[r²SCAN+rVV10] α-cristobalite SiO2(101) with 4.9 single silanols per nm², band of the O-H stretch of weakly hydrogen-bonded OH bonded to Si (the lower in wavenumber of 2 such; one mode per cell) at the reacting site after the step O-H* + MoCl5 → O-MoCl4* + HCl, 1.6 nm² cell (remark: not checked against measurements; the product may have lower forms): per-cell infrared absorption intensity for light polarized normal to the surface = 160 km/mol